crystal; case; functional; remark; E_rem, lowest value among the sites found, any ligands sourced from the surface [eV]
originally adsorbate-free Si(100) with buckled dimer rows in p(2×2) order, with 8.5 I nm⁻² added by adsorption; removal of one surface atom as SiI3(g), 1.18 nm² supercell; RPBE//r²SCAN+rVV10; "not checked against measurements; a rebuilt layer, which a real surface needn't reach; an upper bound"; -0.31